Calculated properties

CaMgY2 [P4mm], neutral yttrium on the magnesium site (YMg), supercell size: 32 atoms
functional: HSE
N(E) within ~0.4 eV of EF: 1.107 states/eV per atom

CdHg2Te3 [F222], (110) surface, 4.5 Å film
functional: GGA-PBEsol
remark: doubtful
N(E) within ~0.2 eV of EF: 0.351 states/eV per atom

F6TaTl [Fm-3m]
functional: GGA-PBEsol
me*: 2.99 m0

CrRh2 [I41/amd]
functional: vdW-DF
N(E) within ~0.4 eV of EF: 1.007 states/eV per atom
DOS spin polarization near EF: 33.23 %
largest local magnetic moment (spin contribution): 1.869 μB

AgRhF4 [C2/c]
functional: r²SCAN+D3(BJ)
theoretical maximum bandgap in the neighbourhood of the Fermi energy: 1.571 eV
theoretical energy of the lowest unoccupied state relative to the highest occupied state: 1.571 eV

Cd3Pb3S4Se2 [Cm], aluminum at the cadmium position (AlCd) (next to 4 S), 1-in-9 replacement
functional: r²SCAN
length of lattice vector a: 16.47 Å
unit cell dimension b: 4.245 Å
length of lattice vector c: 10.34 Å
⟨d⟩ from the doped site to its 4 NNs: 2.268 Å
relative variation of the volume per atom: -1.008 %

ZrV2 [P63/mmc], (10-10) surface, 8.9 Å film
functional: HSE12s
electron work function: 3.55 eV

(110) FeGaMnNi surface [F-43m], 4.0 Å thin film
functional: PBEsol+SOC
N(E) within ~0.2 eV of EF: 1.265 states/eV per atom
largest local magnetic moment (spin contribution): 3.631 μB
maximum magnitude of the site-projected orbital moment: 0.075 μB